Computed values

crystal	system	functional	remark	removal energy (at the easiest site found, with any ligands taken from the surface) [eV]
reconstructed hydroxylated tetragonal SrTiO3(001) with SrO termination, μ2-OH bridging two Sr plus lattice OH, after adsorption of 5.0 HCl/nm²	removal of one surface atom as H2O(g), surface unit cell of 1.21 nm²	rev-vdW-DF2//r²SCAN+rVV10	not checked against measurements; a rebuilt layer, which a real surface needn't reach; an upper bound	0.73
(2×1) Ge(100) with Cl on every dimer atom, one each, after 4.7 nm⁻² of the Cl is displaced by F	removal of one surface atom as GeF(g), surface unit cell of 1.28 nm²	HSE06//r²SCAN+rVV10	not checked against measurements; an upper bound	4.23
Si(111) with a full top-site F termination (one F per top Si atom) after adsorbing 3.5 F per nm²	removal of one surface atom as SiF2(g), surface unit cell of 1.15 nm²	rev-vdW-DF2//r²SCAN+rVV10	not checked against measurements; a rebuilt layer, which a real surface needn't reach; an upper bound	1.91
initially bare monoclinic WO3(001), after adsorbing 2.8 HCl per nm²	removal of one surface atom as WO2Cl2(g), 1.08 nm² cell	r²SCAN+rVV10	not checked against measurements; an upper bound	4.18